Calculated properties

| Crystal | Case | Method | Remark | NQCC C_Q for ¹⁷O [MHz] |
|---|---|---|---|---|
| a-InGaZnO<sub>4</sub> (cooling rate 3 K/ps) | O atom (bonded to 3 In and 1 Zn; 2.52 Å from the defect) at interstitial H (charge -1; as H on metal; nearest metals Zn at 1.8 Å, In at 2.0 Å, Zn at 2.1 Å, Ga at 3.1 Å and Ga at 3.4 Å) | LAK on r2SCAN geometries | such values missed their lab check; a learned potential made the glass; usually not the lowest form at this charge; includes a lasting rearrangement of the glass | -0.89 |